Simulation summary

Within rev-vdW-DF2, Ge2Al2Te5 (P-3m1) (under biaxial strain of +1.2% in the (0001) plane) is found to have a perpendicular strain ε⊥ along the (0001) normal of -1.008 %.
Sc3InGa2N6 (P3m1) (-1.2% biaxial strain in the (0001) plane) was studied in r2SCAN, where its perpendicular strain ε⊥ along the (0001) normal equals 0.542 %.
Within PBEsol, LaY (P-6m2) (under biaxial strain of +3.6% in the (0001) plane) is found to have a perpendicular strain ε⊥ along the (0001) normal of -2.217 %.
Within LDA, Ge5Si2C (P3m1) (under biaxial strain of -0.5% in the (0001) plane) is found to have a perpendicular strain ε⊥ along the (0001) normal of 0.195 %.